Task: estimate the a fit to the RPA's screening (on r2SCAN's bands) result for monoclinic Y2BiInTa2O12 [P2/c].
Answer: inverse range of the screening 1.41 Å⁻¹

Q: What does a fit to the RPA's screening (on r2SCAN's bands) give for weberite-type Y3TaO7 [C2221]?
A: The inverse range of the screening is 1.42 Å⁻¹.

Q: What does a fit to the RPA's screening (on r2SCAN's bands) give for monoclinic PbY2SnTa2O12 [P2/c]?
A: The inverse range of the screening is 1.41 Å⁻¹.

Task: estimate the a fit to the RPA's screening (on r2SCAN's bands) result for KBeAs [P63/mmc].
Answer: inverse range of the screening 1.17 Å⁻¹